First-principles data

V4C3 in C2/m was studied in r2SCAN+rVV10 (remark: doubtful: it includes the strain energy of another functional's geometry), where its relative energy vs. the Cmmm polymorph equals 39.65 meV atom⁻¹.